[r2SCAN+rVV10 on rescaled rev-vdW-DF2 geometries] F in place of one Ti atom 4.6 Å below the Si/Ti-terminated C54-TiSi2(131) surface, axes a < b < c, F relaxes off the site (remark: the same calculation in rev-vdW-DF2 missed its lab check on pure metals; a host atom moved far off its site): substitution energy (F taken from gaseous HF minus ½ H2, Ti returned to solid Ti) = 4.30 eV
[RPBE on rescaled rev-vdW-DF2 geometries] single O dopant replacing a host atom 3.7 Å under the Cu(110) surface, O relaxes off the site (remark: the same calculation in rev-vdW-DF2 missed its lab check on pure metals): substitution energy (O taken from gaseous H2O minus H2, Cu returned to solid Cu) = 2.88 eV